First-principles data

crystal; case; functional; remark; indium-115 quadrupolar coupling C_Q [MHz]; ηQ
amorphous In-Zn-O with In:Zn = 1:2; "In atom (with a share of the trapped electrons; neighbours O at 2.09, 2.11 and 2.13 Å; nearest metal Zn at 2.74 Å; 1.59 Å from the defect) at an O vacancy (charge 0; the missing O was bonded to 2 In and 1 Zn; nearest metals In at 1.6 Å, Zn at 1.6 Å, In at 2.1 Å, Zn at 2.9 Å and Zn at 3.2 Å)"; HSE06 on r2SCAN geometries; "such values missed their lab check, which had only other elements; a learned potential made the glass"; -117; 0.45